r²SCAN run on non-crystalline InGaZnO4 formed by cooling at 270 kelvin per picosecond, O atom (bonded to 1 Ga and 3 Zn; 3.23 Å from the defect) at interstitial H (charge -1; as a hydroxyl; nearest metals Ga at 2.5 Å, Ga at 2.6 Å, Zn at 2.6 Å, Ga at 2.8 Å and Zn at 2.9 Å) (remark: not checked against measurements; a learned potential made the glass; it may ionize in a larger cell; metals trap two of the electrons, and in HSE06 such forms are almost never as stable as charge +1; without the cell's charged background, about 0.2 eV higher per unit of positive charge; with the core hole its sign may differ) finished: initial-state O 1s core-level shift (CLS) from the mean O binding energy in the defect-free film = 0.12 eV, O 1s binding energy shift without final-state effects, relative to the same atom in the absence of the defect = -0.08 eV
r²SCAN+rVV10 run on amorphous SiO2 with a surface concentration of 1.4 free –OH sites/nm², etch step (*O)3Si(OH) + HF(g) → (*O)3SiF + H2O(g) (HF replacing OH), reaction site: Si, initial bonds to O: 1.62, 1.64, 1.64 and 1.66 Å, bond broken: 1.62 Å, cell area: 1.45 nm² (remark: this method missed its lab check on barriers; one patch of a glass that a learned potential made; one site of one small amorphous model; other bonds change too; the surface is metastable, as it has a lower form) finished: ΔE‡ relative to the adsorbed reactants = 1.01 eV, barrier height relative to the separated reactants = 0.56 eV, reverse barrier height measured from the adsorbed product state = 1.34 eV